Within r²SCAN, Au$_2$Cu$_3$La$_3$ [Cmcm, orthorhombic] is found to have a cell volume per atom of 23.3 Å^3/atom. Y4IrSeS2 [P2/m] was studied in r²SCAN, where its E$_{form}$ equals -1.84 eV atom⁻¹. CoFeB$_2$ [Pmn2$_1$, orthorhombic] was studied in r²SCAN, where its free-carrier plasma frequency equals 2.97 eV, its √⟨v_F²⟩ equals 2.42 ×10⁵ m/s, its ρ$_{0λ}$ product equals 15.3 ×10⁻¹⁶ Ω m², its minimum unscreened plasma frequency equals 2.84 eV, its maximum plasma energy ħω_p equals 3.11 eV and its resistivity × MFP along the best axis equals 12.5 ×10⁻¹⁶ Ω m². Within r²SCAN, Zn$_2$Pt$_2$Mg$_3$ [C2/m, monoclinic] is found to have a free-carrier plasma frequency of 7.38 eV, a √⟨v_F²⟩ of 10.4 ×10⁵ m/s, a ρ$_{0λ}$ product of 9.60 ×10⁻¹⁶ Ω m², a minimum unscreened plasma frequency of 7.29 eV, a maximum plasma energy ħω_p of 7.45 eV and a resistivity × MFP along the best axis of 9.56 ×10⁻¹⁶ Ω m². C$_6$H$_6$N$_4$O$_8$ [P$\bar{1}$, triclinic] was studied in r2SCAN+rVV10, where its mean atoms-in-molecules (AIM) charge on C equals 0.90 e, its mean atoms-in-molecules (AIM) charge on H equals 0.15 e, its mean atoms-in-molecules (AIM) charge on O equals -0.78 e and its mean atoms-in-molecules (AIM) charge on N equals -0.02 e. Within r2SCAN+U, stringhamite (CaCuSiO$_4$·H$_2$O) is found to have a Néel temperature of 7.8 K, a MFA critical temperature T$_c$ of 24 K, a Weiss constant θ of -24 K, a magnon bandwidth W of 15 meV and a maximum magnon velocity of 5.1 km/s. Within r2SCAN+U, FeNaK$_2$O$_3$ [Cmme, orthorhombic] is found to have a stiffness matrix element C$_{44}$ of 17.0 GPa, a stiffness matrix element C$_{55}$ of 39.0 GPa and a stiffness matrix element C$_{66}$ of 23.2 GPa. Within r²SCAN, AgCoCaP [P4/nmm, tetragonal] is found to have a mean Bader atomic volume of calcium of 14.1 Å3, a mean Bader atomic volume of cobalt of 11.7 Å3, a mean Bader atomic volume of silver of 25.6 Å3 and a mean Bader atomic volume of phosphorus of 22.3 Å3.